When monoclinic ZrMoWO8 (space group Cc, monoclinic) is calculated with r2SCAN, the mean nearest-neighbour (NN) distance of molybdenum for a coordination number of 5 is 1.880 Å and the mean nearest-neighbour (NN) distance of tungsten for a coordination number of 5 is 1.885 Å. When a substitutional Ga impurity at the Si site (Ga_Si) in monoclinic V4SiSb2 (space group C2/c, monoclinic) (1 in 4) is calculated with r²SCAN+D3(BJ)+SOC, the density of states within about 0.4 eV of the Fermi energy is 0.757 states/eV per atom. When a substitutional Pb impurity at the Co site (Pb_Co) in L21 NbCo2Al (1 in 16) is calculated with PBEsol+DMFT, the maximum dynamically screened moment of a d shell in the paramagnetic state is 0.653 Bohr magnetons and the maximum equal-time d-shell moment is 1.722 Bohr magnetons. We ran r²SCAN+D3(BJ) on triclinic NbSeSI2 (space group P-1, triclinic) and found that its average volume per atom is 29.6 A^3/atom. When a substitutional Cl impurity at the O site (Cl_O) (2-fold site) in trigonal K3YV2O8 (space group P-3m1, trigonal) (12.5% Cl) is calculated with BLYP, the total spin moment per cell is 1 Bohr magnetons and the largest atomic spin magnetic moment is 0.874 Bohr magnetons. When monoclinic GaAlAsSb (space group Cm, monoclinic) is calculated with r2SCAN, the density of states within about 0.2 eV of the Fermi energy is 0.333 states/eV per atom and the mean carrier speed at the Fermi energy is 9.877 10⁵ m/s. We ran LDA on a trigonal Al4P3As(11-20) slab (space group P3m1, trigonal) (7.8 Å film) and found that its EA is 4.11 eV. When a two-dimensional crystal of monoclinic Hf4ZrSe10 (space group C2/m, monoclinic) (1 layer) is calculated with HSE06+D3, the EA is 4.85 eV. When a thin (100)-oriented layer of KNa2VO4 (about 14 Å thick (on the ordered crystal's own axes)) is calculated with HSE06, the theoretical band-gap energy is 5.03 eV. We ran BEEF-vdW on a monoclinic Bi2O2Se(100) slab (space group C2/c, monoclinic) (4.1 Å film) and found that its EA is 3.01 eV. When MgZnRhO4 (space group Imma) is calculated with LDA, the density of states within about 0.4 eV of the Fermi energy is 0.610 states/eV per atom, the spin polarisation of the electronic states near the Fermi level is -11.02 % and the largest atomic spin magnetic moment is 0.224 Bohr magnetons. When the (10-10) surface of Sr6SiSn2 (space group P-62m) (14.9 Å film) is calculated with r2SCAN, the γ_surf is 0.63 J m-2. We ran r2SCAN on the (11-20) surface of RuIrNi2Al4 (space group R-3m) (4.1 Å film) and found that its γ_surf is 2.03 J m-2. When the (11-20) surface of Ti3VC2Sb2 (space group P3m1) (4.8 Å film) is calculated with PBEsol, the density of states within about 0.2 eV of the Fermi energy is 0.623 states/eV per atom. When a tetragonal ZrTaCoSi2(100) slab (space group I-4m2, tetragonal) (7.5 Å film) is calculated with HSE06 (remark: doubtful), the vacuum work function is 4.30 eV. We ran BEEF-vdW on orthorhombic La2Mn2Rh3B4 (space group Fmmm, orthorhombic) and found that its net magnetization is 0.28 μB/atom. We ran PBEsol on a tetragonal Ta5W4Al(110) slab (space group P4/mmm, tetragonal) (4.6 Å film) and found that its γ_surf is 2.86 J m-2. We ran MACE-MPA-0 (machine-learned potential) on trigonal Pt9Li2Ag (space group P-3m1, trigonal) and found that its bulk elastic modulus is 178 GPa. When a substitutional Zn impurity at the Co site (Zn_Co) in tetragonal CsCo2Se2 (space group I4/mmm, tetragonal) (25% Zn) is calculated with r2SCAN (remark: doubtful), the ΔV/V (per-atom volumes) is 2.602 %. We ran r2SCAN on neutral Co on the Sc site (Co_Sc) in trigonal ScCoP (space group P31m, trigonal) (27-atom cell) and found that its mean outward NN displacement Δr around the defect is -0.025 Å and its largest displacement magnitude among host-lattice atoms is 0.192 Å. We ran HSE06 on the (010) surface of ZrTiPt2Si2 (space group Pmc21) (7.4 Å film) and found that its theoretical band-gap energy is 0.00 eV. When a two-dimensional crystal of monoclinic WMoS2Te2 (space group P2/m, monoclinic) (3 layers) is calculated with HISS (remark: doubtful), the E_vac − E_VBM is 4.20 eV. When orthorhombic Rb2PtTe2 (space group Immm, orthorhombic) is calculated with r2SCAN, the average volume per atom is 35.4 A^3/atom. We ran HSE06+D3(BJ) on trigonal HfTaS2Te2 (space group P3m1, trigonal) and found that its density of states within about 0.4 eV of the Fermi energy is 0.358 states/eV per atom. We ran r2SCAN on a neutral native O interstitial (O_i) in tetragonal Sr3Zr2RuO9 (space group P4/mmm, tetragonal) (30-atom cell) and found that its largest displacement magnitude among host-lattice atoms is 0.333 Å. We ran SevenNet-l3i5 (machine-learned potential) on rhombohedral Sc6TaO12 (space group R-3, rhombohedral) and found that its wavenumber of the lowest-lying optical phonon at the Brillouin zone centre (negative if imaginary) is 112.2 cm^-1. When monoclinic Ge9C (space group Cm, monoclinic) is calculated with PET-OMAD-S (machine-learned potential), the Voigt–Reuss–Hill shear modulus is 44.81 GPa, the aggregate Young's modulus Y (VRH) is 112.4 GPa, the Poisson's ratio (Voigt–Reuss–Hill average) is 0.254, the Vickers hardness predicted by an empirical model is 6.766 GPa, the polycrystalline longitudinal elastic wave velocity v_l is 4.977 km/s and the aggregate shear-wave velocity V_S is 2.858 km/s. We ran HSE06 on a thin (001)-oriented layer of Hf2Zn3 (about 8 Å thick) and found that its vacuum work function is 4.38 eV. We ran r²SCAN+SOC on an orthorhombic Ba6Au2Al(100) slab (space group Fmmm, orthorhombic) (8.5 Å film) and found that its density of states within about 0.2 eV of the Fermi energy is 0.962 states/eV per atom. When a substitutional Cr impurity at the Ti site (Cr_Ti) in hexagonal HfZr2TiN4 (space group P-6m2, hexagonal) (1 in 4) is calculated with r2SCAN, the spin polarisation of the electronic states near the Fermi level is 11.31 %, the total spin moment per cell is 3.098 Bohr magnetons and the largest atomic spin magnetic moment is 2.326 Bohr magnetons. We ran HSE12s on an orthorhombic Ti5Ir6Zn(001) slab (space group Immm, orthorhombic) (18.5 Å film) and found that its theoretical band-gap energy is 0.00 eV. We ran r²SCAN+rVV10 on the (001) surface of Mn3P (space group Cmcm) (6.9 Å film) (remark: not the ground state) and found that its net magnetization is 2.73 μB/atom.